| compound | functional | remark | energy of formation from CH4(g) and H2(g) [eV] |
|---|---|---|---|
| CHCHCHCHC adsorbed on Ru(10-11) | RPBE//rev-vdW-DF2 | the same calculation in rev-vdW-DF2 missed its lab check | 5.18 |